DFT results

With r²SCAN, we obtain for CuAu6Al2 (Fmmm) a mean interband ε″ (800–2500 nm) of 29.
Calculations on Ba2GaBiP (P21/m) with r2SCAN+rVV10 yield a mean interband ε″ (800–2500 nm) of 6.0.
Calculations on LaYPd2As2 (P-3m1) with r²SCAN yield a mean interband ε″ (800–2500 nm) of 7.8.
With r²SCAN, we obtain for Y4Ag2InAl (R-3m) a mean interband ε″ (800–2500 nm) of 30.
Calculations on LaIr2P2 (P4/nmm) with r²SCAN yield a mean interband ε″ (800–2500 nm) of 21.
With r²SCAN, we obtain for Cu2PSe3 (Imm2) a mean interband ε″ (800–2500 nm) of 7.3.
With r2SCAN+rVV10, we obtain for Y6BiSb2As3 (C2/m) a mean interband ε″ (800–2500 nm) of 8.7.
Calculations on CrMn6P4 (P-6m2) with r²SCAN yield a mean interband ε″ (800–2500 nm) of 32.